DFT results

## AlZnSrBa (R3m, No. 160), (11-20)-oriented surface, 4.5 Å film
HSE06 hybrid DFT results
computed band gap: 0.00 eV

## L12 Pt3V
r2SCAN meta-GGA results
magnetic moment: 0.33 μB/atom
measured: saturation moment per atom 0.0253 μB (Cu3Au type, atomically ordered)

## CdSrRaSb2 (Cmc2_1, No. 36), (110)-oriented surface, 9.4 Å film
DFT (PBEsol) results
electron affinity: 2.19 eV

## MoWV2S8 (P-6m2, No. 187), neutral tungsten self-interstitial, 36-atom cell, from the pure elements
r²SCAN+D3(BJ)-ATM results
formation energy: 1.50 eV

## ordered Si1.5Ge0.5C (C222, No. 21), neutral germanium-on-silicon antisite defect (next to 3 C and 1 Ge), 24-atom cell
optB88-vdW results
density of states within about 0.4 eV of the Fermi level: 0.106 states/eV per atom

## PdMoTi2 (Fm-3m, No. 225), (110)-oriented surface, 4.4 Å film
r2SCAN meta-GGA results
mean distance to the nearest neighbour: 2.543 Å
distance between the film's outermost nuclei: 2.162 Å
shortest distance between two atoms: 2.520 Å

## Ba2LaAg6 (P6/mmm), (10-10) surface, 7.2 Å film
r2SCAN meta-GGA results
computed band gap: 0.00 eV

## Au2SrGe2 (P4/nmm, No. 129)
r²SCAN+SOC results
density of states within about 0.2 eV of the Fermi level: 0.377 states/eV per atom